Formula, Space group, System, Theory, Result, experiment
MgTe, Cmc21, -, HSE, lattice constant a 4.574 Å; lattice constant b 7.918 Å; lattice constant c 7.440 Å; density 3.744 g/cm³; mean distance to the nearest neighbour 2.795 Å; mean distance from Te to its 4 nearest neighbours 2.797 Å, "MgTe (wurtzite, P63mc): density 3.85 g/cm³"
Sc7Te, Cmcm, -, r²SCAN, lattice constant a 3.616 Å; lattice constant b 11.56 Å; lattice constant c 18.67 Å, -
La8GeSe7, I4/mmm, "S substituting for Se (site 2 of 2), 1 in 14", r²SCAN, lattice constant a 8.656 Å; lattice constant c 12.26 Å; mean distance from the doped site to its 6 nearest neighbours 2.988 Å; change in volume per atom -0.604 %, -
monoclinic wolframite NbO4Sc, -, "Ta at the Nb position (TaNb), 1 in 4", r²SCAN, lattice constant a 4.817 Å; lattice constant b 5.689 Å; lattice constant c 5.098 Å; mean distance from the doped site to its 6 nearest neighbours 2.002 Å; change in volume per atom 0.023 %, -
SrGa2O4, Ama2, "N substituting for O (site 1 of 3), 1 in 24", r²SCAN, lattice constant a 8.600 Å; lattice constant b 8.997 Å; lattice constant c 5.338 Å; mean distance from the doped site to its 2 nearest neighbours 1.883 Å; change in volume per atom 0.673 %, -
La2Pd4AgSb3, C222, -, r²SCAN, lattice constant a 6.483 Å; lattice constant b 6.513 Å; lattice constant c 10.58 Å, -
BiScSe3, R3m, "Ti at the Sc position (TiSc), 14.3% Ti", r²SCAN+D3(BJ), lattice constant a 3.971 Å; lattice constant c 28.70 Å; mean distance from the doped site to its 6 nearest neighbours 2.674 Å; change in volume per atom -0.724 %, -
orthorhombic perovskite O3SrZr, Pnma, "In at the Zr position (InZr), 1 in 8", r²SCAN, lattice constant a 5.845 Å; lattice constant b 8.221 Å; lattice constant c 5.796 Å; mean distance from the doped site to its 6 nearest neighbours 2.146 Å; change in volume per atom 0.275 %, -
AsAuSr, P-6m2, -, r²SCAN, lattice constant a 4.481 Å; lattice constant c 12.85 Å; density 8.013 g/cm³; mean distance to the nearest neighbour 2.837 Å; shortest distance between two atoms 2.587 Å, -
Al8Si, I4/mmm, "Cd at the Al position (CdAl) (next to 10 Al and 2 Si), 1 in 64", r²SCAN, lattice constant a 8.472 Å; lattice constant c 3.952 Å; mean distance from the doped site to its 12 nearest neighbours 2.884 Å; change in volume per atom 0.694 %, -
Ag3Pt, Pm-3m, "Zn at the Pt position (ZnPt), 1 in 8", r²SCAN, lattice constant a 4.048 Å; mean distance from the doped site to its 12 nearest neighbours 2.852 Å; change in volume per atom -0.282 %, -
skippenite (Bi2Se2Te), -, "I at the Se position (ISe), 1 in 14", r²SCAN+D3(BJ), lattice constant a 4.279 Å; lattice constant c 30.02 Å; mean distance from the doped site to its 3 nearest neighbours 3.222 Å; change in volume per atom 2.261 %, -
W4MoS6Te4, -, "Cl substituting for S (site 2 of 6) in a sheet, 1 in 18", r²SCAN, lattice constant a 3.330 Å; lattice constant b 28.78 Å; height between the outermost atoms 4.021 Å; mean distance from the doped site to its 3 nearest neighbours 2.521 Å; change in area per atom 0.700 %, -
P3Ru, P-1, -, r²SCAN, lattice constant a 5.895 Å; lattice constant b 5.954 Å; lattice constant c 8.118 Å, -
FeLa, R-3m, "Ca at the La position (CaLa), 1 in 14", GGA-PBEsol, lattice constant a 3.936 Å; lattice constant c 21.53 Å; mean distance from the doped site to its 6 nearest neighbours 2.990 Å; change in volume per atom 1.262 %, -
Hg3ZnS2Se2, Pmm2, "P substituting for S (next to 4 Hg), 1 in 8", r²SCAN, lattice constant a 4.130 Å; lattice constant b 8.383 Å; lattice constant c 5.967 Å; mean distance from the doped site to its 4 nearest neighbours 2.443 Å; change in volume per atom -0.274 %, -